Cu$_{2}$AuY$_{3}$Mg$_{3}$ [P31m], neutral antisite Au on the Cu sublattice (AuCu), 27-atom supercell, referenced to the pure elements | HSE (remark: doubtful: it includes the strain energy of another functional's geometry) | defect formation enthalpy ΔH$_{f}$: -1.54 eV
CaNb2O6 [C2/m], (010) surface, 5.7 Å film | HSE12s | electron affinity χ: 2.61 eV
TiHfSi$_{4}$ [F222], (1 1 0) face, 6.3-Å-thick slab | GGA-PBEsol | average nearest-neighbor distance ⟨d$_{NN}$⟩: 2.486 Å | distance between the top and bottom atomic planes of the slab: 5.616 Å | shortest nearest-neighbor distance: 2.420 Å
SnPd$_{2}$Ca [Pna2$_{1}$], (1 0 0) face, 11.2-Å-thick slab | GGA-PBEsol | surface energy per unit area: 1.07 J m-2
SnPb$_{2}$Mg$_{2}$S$_{5}$ [R3m], neutral missing Pb atom (VPb) (site 1 of 2), 30-atom supercell, referenced to the pure elements | r²SCAN | defect formation enthalpy ΔH$_{f}$: 0.83 eV
Al$_{6}$InSb$_{7}$ [R3m], neutral missing Al atom (VAl) (site 6 of 6), 42-atom supercell | BEEF-vdW (remark: doubtful: the moment doesn't fit the electron count, so bands are partly filled on this k-mesh) | total spin moment m$_{s}$ of the cell: 0.866 μB | max. atomic spin moment m$_{s}$: 0.093 μB
ZnYMgCa [P4mm], (1 1 0) face, 12.6-Å-thick slab | SCAN+rVV10 | work function Φ: 3.26 eV
CoY$_{3}$ [Pnma], (0 0 1) face, 12.3-Å-thick slab | GGA-PBEsol | density of states within about 0.2 eV of the Fermi energy: 1.349 states/eV per atom
RuB [I41md], (110) surface, 7.0 Å film | WC | work function Φ: 4.36 eV
AlGa$_{3}$Sb$_{4}$ [Pm], Ni substitutional on Al (NiAl), on 1 of 4 sublattice sites | HSE (remark: doubtful: the cell isn't fully relaxed) | ΔE$_{sub}$: 1.31 eV
MgCd4S2Te3 [R3m] | PET-OMAD-S+D3(BJ) (machine-learned potential) | softest optical mode frequency at q = 0 (negative if unstable): 19.59 cm^-1
Cu$_{3}$Co$_{3}$Ta$_{2}$ [Cm] | GGA-PBEsol | density of states within about 0.2 eV of the Fermi energy: 0.483 states/eV per atom | isotropic shear modulus μ (Hill approximation): 89.07 GPa | Young's modulus (Voigt–Reuss–Hill average): 236.5 GPa | Voigt-Reuss-Hill Poisson ratio ν$_{VRH}$: 0.328 | longitudinal sound speed in the polycrystalline material: 5.295 km s⁻¹ | S-wave velocity of the polycrystalline material: 2.680 km s⁻¹
Li$_{2}$O [P4$_{2}$/mnm], (1 1 0) face, 12.1-Å-thick slab | LDA (remark: doubtful: it includes the strain energy of another functional's geometry) | surface energy per unit area: 0.80 J m-2
MgK$_{2}$GeSe$_{4}$ [I-42m], (1 0 0) face, 11.9-Å-thick slab | r²SCAN | electron affinity χ: 3.55 eV
Al$_{4}$PAs$_{3}$ [I-42m] | r²SCAN | cell length a: 5.626 Å | unit cell dimension c: 11.26 Å
SrB$_{2}$MnO$_{6}$ [R-3], neutral missing O atom (VO), 40-atom supercell | GW (G0W0 from HSE06) | calculated largest gap near E$_{F}$: 4.023 eV | calculated E$_{LUMO}$ − E$_{HOMO}$: 4.023 eV
RuBa$_{2}$NaO$_{6}$ [Fm-3m], (1 1 0) face, 5.8-Å-thick slab | GGA-PBEsol | net magnetization: 0.10 μ_B/atom
NiPdSi$_{2}$ [P2$_{1}$/m] | SevenNet-0 (machine-learned potential) | formation energy: -0.53 eV per atom
Zn$_{6}$NiIrBa$_{2}$ [R-3m], (11-20) face, 9.9-Å-thick slab | HSE | work function Φ: 3.19 eV
ScNb2Si2 [P4/mbm], (100) surface, 6.9 Å film | HSE | density of states within about 0.2 eV of the Fermi energy: 0.595 states/eV per atom
Cr3Si-type Mo$_{3}$Si | r²SCAN-L | formation energy: -0.27 eV per atom; vs measured: formation enthalpy = -117 kJ/mol (298 K)
Sr2IrPt3Al4 [P-4m2], neutral Pt vacancy (4-fold site), 30-atom cell, from the pure elements | r²SCAN | defect formation enthalpy ΔH$_{f}$: 2.52 eV
spinel In$_{2}$MgSe$_{4}$, neutral missing Se atom (VSe), 28-atom supercell | HSE | calculated largest gap near E$_{F}$: 1.430 eV | calculated E$_{LUMO}$ − E$_{HOMO}$: 1.430 eV
HgTi [P4/mmm], (1 1 0) face, 12.7-Å-thick slab | HISS | net magnetization: 0.73 μ_B/atom